compound, symmetry, case, method, remark, result
gaseous Re(NH2), -, name: amidorhenium, binary-encounter-Bethe (BEB) theory on G0W0 levels//ωB97X-D3(BJ), not checked against measurements, total electron ionization (EI) cross-section maximum 10.4 Å²; electron energy at the peak of the ionisation cross section 62 eV
SnO2, P42/mnm, "rutile-type, [001] shear of (010) planes, otherwise stress-free", DFT-r2SCAN, -, Cauchy shear stress τ under 1.4% shear deformation 1.39 GPa; Cauchy shear stress τ under 3.5% shear deformation 3.46 GPa; Cauchy shear stress τ under 7% shear deformation 6.79 GPa; Cauchy shear stress τ under 10.5% shear deformation 9.90 GPa; Cauchy shear stress τ under 14% shear deformation 12.7 GPa; Cauchy shear stress τ under 17.5% shear deformation 15.1 GPa
gaseous NbCl5(SMe2)⁺, -, "doublet, in loosely held pieces, cation of: pentachloro(dimethyl sulfide)niobium", ωB97X-D3(BJ), DFT may falsely share the charge between the ion's pieces, zero-point vibrational energy (ZPVE) 2.291 eV
fluorine substituting for oxygen in amorphous InGaZnO4, -, "original O-site coordination: Ga, Zn and In at 1.86, 1.97 and 2.21 Å, respectively", HISS, a learned potential made the glass; not checked against measurements; one site in one model; one of its charges may have a lower form; includes a lasting rearrangement of the glass, (1+/1-) transition level below the conduction band -0.79 eV